Task: estimate the r2SCAN result for Na3Mg2IrO6 (space group C2/m).
Answer: E_f -1.97 eV/atom

Q: What does r²SCAN+rVV10 give for plumbic chloride (space group C2/c)?
A: The hydrostatic pressure coefficient of the energy gap is -210 meV/GPa, the calculated V(dE_g/dV) is 2.06 eV, the calculated volume deformation potential of the minimum direct band gap is 2.06 eV and the bulk modulus is 9.8 GPa.

Task: estimate the r2SCAN result for SnZnKRb (space group P21/m).
Answer: average Rb Bader charge 0.71 e, average K Bader charge 0.73 e, average Zn Bader charge -0.26 e and average Sn Bader charge -1.18 e

Task: estimate the r2SCAN result for AlGaCuNb (space group Pmmm).
Answer: ε″ (interband, 0.5 eV) 16, ε″ (interband, 0.75 eV) 14, ε″ (interband, 1 eV) 10, ε″ (interband, 1.25 eV) 12, ε″ (interband, 1.5 eV) 13 and ε″ (interband, 2 eV) 16

Q: What does r2SCAN give for TiCu3 (space group Pmmn) (remark: metallic, and in good metals electrons carry most of the heat)?
A: The Wiedemann–Franz electronic thermal conductivity at room temperature is 26 W m-1 K-1, the Pugh's ratio B/G is 2.74, the longitudinal acoustic velocity is 5.48 km/s, the v_t is 2.72 km/s, the v_m is 3.05 km/s, the Debye temp. is 390 K and the minimum lattice contribution to the thermal conductivity is 1.1 W m-1 K-1.

Q: What does r2SCAN give for In3Sc4Y2C3 (space group C2/c)?
A: The average Y Bader charge is 1.74 e, the average Sc Bader charge is 1.62 e, the average In Bader charge is -1.06 e and the average C Bader charge is -2.26 e.

Task: estimate the r²SCAN+U result for Rb4LiPu3O12 (space group I4/m).
Answer: energy above the ground-state hull 7 meV/atom and density ρ 6.66 g/cm³

Task: estimate the r²SCAN+U result for Li4Cu3AcF12 (space group Im-3).
Answer: ε″ (interband, 0.5 eV) 0.00, ε″ (interband, 0.75 eV) 0.00, ε″ (interband, 1 eV) 0.00, ε″ (interband, 1.25 eV) 0.00, ε″ (interband, 1.5 eV) 0.00 and ε″ (interband, 2 eV) 0.00